Simulation summary

formula	case	theory	remark	result
NO adsorbed on clean Ge(100)-(2×2), primitive cell, buckled dimers	coverage 0.78 per nm², intact	r²SCAN+rVV10	this method missed its lab check	binding energy to the surface (negative if bound) -0.84 eV
HCOOH adsorbed on Ir(111)	-	RPBE//rev-vdW-DF2	the same calculation in rev-vdW-DF2 missed its lab check	ΔE_ads (negative for stable adsorption) -0.06 eV; formation energy (gas-phase references: H2O, CH4, H2) 2.08 eV